Calculated properties

Q: What does PBEsol give for CaY2Ru (P4/mmm)?
A: The volume is 27.3 Å³ per atom.

Q: What does PBEsol give for a (100)-oriented surface of Sn2Ga2In3 (#12) (15.3 Å film) (remark: doubtful)?
A: The density of states within about 0.2 eV of the Fermi level is 0.393 states/eV per atom.

Task: estimate the HSE06 result for a (010)-oriented surface of GaPdF6 (#2) (3.7 Å film).
Answer: work function 10.54 eV

Task: estimate the PBEsol result for the Gd_Lu defect in LuFrS2 (#194) (1 in 8).
Answer: lattice constant a 3.984 Å, lattice constant c 16.09 Å, mean distance from the doped site to its 6 nearest neighbours 2.754 Å and change in volume per atom 0.819 %

Q: What does PBEsol give for the (11-20) surface of NaLi4NBr2 (R-3m) (7.6 Å film)?
A: The electron affinity is 2.24 eV.

Q: What does HSE06 give for Ni6BSi2 (P31m)?
A: The density of states within about 0.4 eV of the Fermi level is 0.286 states/eV per atom.

Q: What does LDA give for a neutral N vacancy in CaPtN (P42/mmc) (24-atom cell)?
A: The density of states within about 0.4 eV of the Fermi level is 0.299 states/eV per atom.

Q: What does PBEsol+D3(BJ) give for the P_As^{0} defect (next to 1 Ga and 3 In) in Ga2In2P3As (#6) (32-atom cell, from the pure elements) (remark: doubtful: it includes the strain energy of another functional's geometry)?
A: The formation energy is -0.10 eV.

Task: estimate the r2SCAN result for a (010)-oriented surface of Mo3W2Nb (#65) (4.7 Å film).
Answer: surface energy 4.18 J/m²

Q: What does rVV10 give for NbTaPtS4Se2 (#8)?
A: The bulk modulus is 45 GPa.

Task: estimate the r2SCAN+SOC result for a (100)-oriented surface of Y5TeSe5 (#12) (12.2 Å film).
Answer: theoretical band gap 0.00 eV

Task: estimate the r2SCAN result for the Al_i^{0} defect in AlGa6YN8 (#111) (32-atom cell).
Answer: theoretical gap between filled and empty levels 0.431 eV

Task: estimate the PBEsol result for a (001)-oriented surface of ReTl2Cl2Br4 (#12) (11.8 Å film) (remark: not the ground state).
Answer: electron affinity 4.97 eV

Task: estimate the PET-OMAD-S (machine-learned potential) result for the Cu_i^{0} defect in ZnCd2Te3 (#1) (36-atom cell, from the pure elements).
Answer: formation energy 1.18 eV

Task: estimate the LDA result for a thin (0001)-oriented layer of lithium (about 15 Å thick).
Answer: density of states within about 0.2 eV of the Fermi level 0.516 states/eV per atom

Task: estimate the r2SCAN result for Sc4Ru3Co (Fmmm).
Answer: volume 16.0 Å³ per atom